First-principles data

HSE06 run on HZO (HfZrO₄) (space group Pc), oxygen–zirconium divacancy, polar orthorhombic phase, Hf and Zr in alternate (001) planes, charge -1, spin 1/2, on the O site with 1 Hf and 2 Zr at a mean 2.11 Å, about C1 symmetry, nucleus: Zr with 7 O at 2.07 to 2.27 Å, 3.79 Å from the atom with the most spin (remark: this charge is never the stable one; the isotropic part is numerically unsure by about 3 MHz; the isotropic part lacks core polarization) finished: principal ⁹¹Zr hyperfine value (smallest in size) = 0.62 MHz, principal ⁹¹Zr hyperfine value (middle in size) = 4.31 MHz, principal ⁹¹Zr hyperfine value (largest in size) = 4.46 MHz
HSE06 run on monoclinic ZrO2 (space group P21/c), interstitial O, charge +1, spin 1/2, about C1 symmetry, nucleus: Zr with 8 O at 2.05 to 2.79 Å, 2.79 Å from the atom with the most spin (remark: this charge is never the stable one; the isotropic part is numerically unsure by about 3 MHz; the isotropic part lacks core polarization) finished: principal ⁹¹Zr hyperfine value (smallest in size) = -1.75 MHz, principal ⁹¹Zr hyperfine value (middle in size) = -2.70 MHz, principal ⁹¹Zr hyperfine value (largest in size) = -8.41 MHz